compound, symmetry, system, functional, result
InGaAl3As5, #44, -, PET-OMAD-S (machine-learned potential), shear modulus (Hill average) 32.65 GPa; Young's modulus (Hill average) 83.67 GPa; Poisson's ratio (Hill average) 0.281; Vickers hardness (empirical estimate) 4.931 GPa; longitudinal speed of sound in a polycrystal 4.907 km/s; transverse speed of sound in a polycrystal 2.708 km/s
ScAgO2, P63/mmc, +1% biaxial strain in the (0001) plane, PBEsol, strain normal to the (0001) plane -0.508 %
Au2InGaSe4, #121, -, SevenNet-l3i5 (machine-learned potential), energy of formation -0.27 eV/atom
MgLu3O, #221, -, HSE06, volume 21.1 Å³/atom